Simulation summary

| Formula | System | Method | Remark | Activation barrier with respect to the separately adsorbed reactants [eV] |
|---|---|---|---|---|
| hydrogen-transfer step N2H4* + Me-amd* → NH2NH* + HMe-amd* over Ru(10-11) | HMe-amd: N,N'-dimethylacetamidine, Me-amd: N,N'-dimethylacetamidinate | RPBE//rev-vdW-DF2 | - | 0.84 |
| step Ir(CH2CHCHCH2)* + O* ⟶ CH2CHCH(CH2)O* + Ir* on the Ir(111) slab | - | RPBE//rev-vdW-DF2 | the saddle is only one stage's, and another may be higher; a much lower path may exist; DFT didn't follow the whole path | 2.28 |
| ScBr3* + AlI2* → AlBrI2* + ScBr2* step on the (111) surface of Al3Sc with mixed Al/Sc termination | - | RPBE//rev-vdW-DF2 | the barrier may be too low, as DFT didn't follow the whole path; the top lies below the separated reactants or products | 0.61 |
| step Mo(CO)6* + O* → Mo(CO)5* + CO2* on Mo(110) with a preadsorbed O coverage of 4.6 nm⁻² | slab cell with a surface area of 1.75 nm² | rev-vdW-DF2 | this method missed its lab check on clean surfaces' barriers; the barrier may be too high, as the path starts above the reactants' lowest state | 1.90 |